DFT results

Formula, Space group, Case, Theory, Remark, Result
ZrB2, P6/mmm, "AlB2-type, (10-10)[-12-10] shear, other stress components relaxed", r²SCAN, -, deformation energy (19.2% strain in shear) 264.8 meV/atom; deformation energy (21% strain in shear) 296.9 meV/atom
ZnInGaO4, R3m, "H on O's site, ordered model, (1 Ga + 3 Zn)-coordinated O site, charge +1, no free-carrier scattering, 1e20 defects/cm³, averaged over directions", r2SCAN + T-matrix and Boltzmann transport, "this method missed its lab check on dopants that give free carriers; the defect's scattering is probably a little low; the real, disordered material conducts heat much less well; probably a little high, from the phonon mesh", phonon thermal conductivity degradation (T = 300 K) 17 %; additional thermal resistivity at 300 K 8.5 m K/kW
C2H5(ads) → CH3(ads) + CH2(ads) on CoSi2(111) with Si termination, -, -, rev-vdW-DF2, this method missed its lab check, "forward barrier E_a,fwd, referenced to the adsorbed reactant 1.71 eV"
monoclinic HfO2, P21/c, "Mn on Hf's site, charge +2, spin 5/2, about C1 symmetry, nucleus: Mn with 6 O at 1.83 to 2.05 Å, part of the defect and with the most spin", PBEsol on HSE06 geometries, -, Voronoi spin population of the atom 2.718 electrons
gas-phase ligand exchange Rh(acac)(cod) + Al(CH3)3 → Rh(CH3)(cod) + Al(acac)(CH3)2, -, "acac: acetylacetonate, cod: 1,5-cyclooctadiene", PW6B95-D3(BJ)//ωB97X-D3(BJ), not checked against measurements, Δ_rH(298 K) -59.4 kJ/mol
interstitial O in a non-crystalline In-Ga-Zn mixed oxide (In:Ga:Zn = 4:2:3 by moles of metal), -, "charge -1, with O bonded to Zn at 2.03 Å, In at 2.18 Å", r²SCAN, a learned potential made the glass, Bader effective charge of that O -0.83 e
a-HfO2/a-InGa3Zn2O8 stack, -, "O atom (bonded to 2 Ga at 1.87 to 1.89 Å, 1 Zn at 2.13 Å and 1 In at 2.48 Å; 2.8 Å from the defect's centre; 5.0 Å into the amorphous InGa3Zn2O8 from the interface) at an O vacancy (charge +2; 2.5 Å into the amorphous InGa3Zn2O8 from the interface) in a stack", PBEsol ΔSCF on HSE06 geometries, atoms' shifts narrowly missed their lab check; one small model of the interface; includes a wider rearrangement of the stack, O 1s binding energy shift with respect to the same atom without the defect 0.84 eV; O 1s initial-state shift referenced to the same atom without the defect 1.04 eV; core-hole screening contribution to the O 1s shift with respect to the same atom in the absence of the defect -0.20 eV
atomic N adlayer on Ir(111), -, 1.03 nm² surface supercell, RPBE//rev-vdW-DF2, -, "average formation energy per adsorbate with respect to N2 gas, 1.0 adsorbates/nm² 0.10 eV; average formation energy per adsorbate with respect to N2 gas, 3.9 adsorbates/nm² 0.19 eV; average formation energy per adsorbate with respect to N2 gas, 5.8 adsorbates/nm² 0.37 eV; average formation energy per adsorbate with respect to N2 gas, 7.8 adsorbates/nm² 0.57 eV; average formation energy per adsorbate with respect to N2 gas, 9.7 adsorbates/nm² 0.78 eV; average formation energy per adsorbate with respect to N2 gas, 11.6 adsorbates/nm² 0.98 eV"
isolated neutral Fe–In diatomic system, -, "energies in the center-of-mass system, collision at zero impact parameter, lowest state found", scalar-relativistic PBE0, not checked against measurements, turning-point distance for a collision energy of 1000 eV 0.611 Å; turning-point distance for a collision energy of 3000 eV 0.4362 Å
GaP, F-43m, "glide on (111) with slip vector 1/6[11-2], glide set, 2% biaxial compressive strain in the slip plane", LDA on r2SCAN geometries, not checked against measurements, "unstable stacking-fault energy, relaxed only along the normal 1585 mJ/m²; generalized stacking fault energy (GSFE) at the end of the slip path, relaxed only normal to the fault plane 22.6 mJ/m²"
ordered Hf0.5Zr0.5O2, P-1, "Er(Zr), alloy with ordered site occupancies", r2SCAN with HSE06 band edges + a polaron self-interaction correction, a charge may not be stable; such peaks were too low in GaN; this method missed its lab check on levels, photoluminescence peak energy for radiative recombination of a conduction-band electron with the defect in charge state 0 3.54 eV
gas-phase dissociation Si(tBu)F3⁺ → Si(tBu)F2 + F⁺, -, -, ωB97M-V//ωB97X-D3(BJ), not checked against measurements, E_diss at 0 K 14.59 eV
acid dissociation [Sn(OH)5(H2O)]⁻ ⇌ [Sn(OH)6]²⁻ + H⁺ in aqueous solution, -, -, LC-ωPBE-D3(BJ)/SMD//B3LYP-D4 with no outer waters and a literature proton hydration energy, the same calculation in ωB97M-V/SMD missed its lab check; the method's mean absolute error on like measurements is 4.1 log units, pK_a at 25 °C 13.0
clean Si0.75Ge0.25(001)-(2×1) at the in-plane lattice constant of Si (−1.0% strain), -, "reaction SiH2Cl2(g) → SiHCl2* + H* (dissociative adsorption) at the two atoms of one dimer (bare Si and bare Si), surface cell area 2.36 nm²", transition-state theory on r2SCAN+rVV10, this method missed its lab check on barriers; one random arrangement of the alloy, "log10 k (s⁻¹) for barrier crossing from the adsorbed state, 800 °C 10.7; log10 k (s⁻¹) for barrier crossing from the adsorbed state, 1000 °C 11.0"
the aqueous cleavage of the Zr-O bond of ZrF3-OZr(OH)3 (a cluster model of ZrO2) by H2O2 (keeping its O-O bond), -, "3 further explicit waters, etchant at 1 mol/L, an alternative to the lowest path found, a path on which the metal first binds the new group", LC-ωPBE-D3(BJ)/SMD//B3LYP-D4, "this method missed its lab check; the metal has fewer neighbors than in many solids, so may react far more easily than its film; the metal may hold too few waters; ωB97M-V's barriers on metals are below measured ones; forms with a further bridge, which can be much lower, were left out", "overall free-energy barrier ΔG‡ (25 °C, largest climb from the reactants or any earlier minimum) 52.0 kJ/mol"
gaseous LaCl3(NH3), -, name: amminetrichlorolanthanum, ωB97M-V//ωB97X-D3(BJ), -, "energy of the optimised cation relative to the vertically ionised molecule -1.09 eV; ΔE_relax (anion, neutral geometry → anion geometry) -0.38 eV"
one Sb atom on free-standing pristine monolayer InSe, -, where it lands, r2SCAN+rVV10, this method missed its lab check, out-of-plane distance from the center plane of the sheet 5.43 Å
"In-Ga-Zn oxide (amorphous, 1:3:2 metal atomic ratio)", -, "In atom (bonded to 6 O; to 5 O without the defect; 3.83 Å from the defect) at an O vacancy holding one H (charge -1; as H on metal; the missing O was bonded to 3 Ga and 1 Zn; nearest metals Ga at 2.0 Å, Ga at 2.2 Å, Ga at 2.4 Å, Zn at 2.4 Å and Ga at 3.0 Å)", LAK on r2SCAN geometries, "such values missed their lab check, which had only other elements; a learned potential made the glass; it may ionize in a larger cell; metals trap two of the electrons, and in HSE06 such forms are almost never as stable as charge +1; includes a lasting rearrangement of the glass", ¹¹⁵In C_Q 213 MHz
SiMe3Cl adsorbed on a free monolayer of h-BN, -, "not dissociated, surface concentration 0.74E14 cm-2", r2SCAN+rVV10, -, net QTAIM charge of the adsorbate 0.00 e; vacuum level shift upon adsorption -0.24 eV
Si0.5Ge0.5(100)-(2×1):H (one H per dimer atom), -, "etch step (*Si)2Ge(OH)2 + H2O(g) → (*Si)Ge(OH)3 + *SiH (H2O breaking the Ge-Si back bond; once the site has reacted with 1 H2O), Ge center, neighbors before reaction O (1.79 Å), O (1.80 Å), Si (2.40 Å) and Si (2.41 Å), scission of the 2.41 Å bond, 1.22 nm² cell", HSE06-D3(BJ)//r2SCAN+rVV10, "its k-points omit Γ, so the gap may be too wide; one random arrangement of the alloy", "computed electronic band gap of the thin slab prior to the step, with surface states included 2.08 eV; highest occupied level of the slab relative to the vacuum level before reaction -5.32 eV; position of the slab's lowest empty level prior to reaction, with the vacuum level set to zero -3.24 eV; computed E_gap (thin slab, incl. surface states, TS) 1.72 eV; computed energy gap E_g of the thin slab with its surface states after reaction, before product desorption 2.19 eV"
m-ZrO2, -, "V(Zr), lowest-energy configuration for each charge state", DD-r2SCAN, not checked against measurements, "trace of the relaxation volume tensor for q = -4, E_F at the VBM 10.1 Å^3; relaxation volume at charge -4, Fermi level at the bottom of the conduction band 8.9 Å^3; strain derivative of the defect formation energy, dE_f/dε, for biaxial tension in the (001) plane, q = -4, E_F at the VBM -291 meV/%; slope of defect formation energy vs. tensile strain, uniaxial stress along [100], charge -4, Fermi level at the valence band edge -192 meV/%"
manganese on the Al sublattice at the Σ5 (310)[001] symmetric tilt grain boundary in L1₂-ordered Al3Sc, -, 1.89 at/nm² of solute, r2SCAN + Landauer transport, this method missed its lab check on pure metals' clean boundaries; the functionals differ widely on the added resistance; what a magnetic solute adds depends strongly on the functional; may not be converged, excess specific resistance relative to the clean boundary 0.19 fΩ m²; areal resistance 1.99 fΩ m²; 1 − T̄ (T̄ = mean electron transmission probability) 53.5 %; Landauer conductance per unit area 0.2692 ×10¹⁵ S/m²
Cl interstitial defect in amorphous In2O3, -, "position occupied in the -1 charge state by chloride, with In–Cl bond distances of 2.46 and 2.83 Å, ε_F at the CBM, Cl chemical potential taken from ½Cl2", HISS, a learned potential made the glass; not checked against measurements; one site in one model; includes a lasting rearrangement of the glass, energy of formation for charge state -1 -1.63 eV
gas-phase negative ion formation via e⁻ + GaH2Cl → GaHCl⁻ + H, -, -, PBE0-D3(BJ)//ωB97X-D3(BJ), not checked against measurements, thermochemical threshold at 0 K 1.29 eV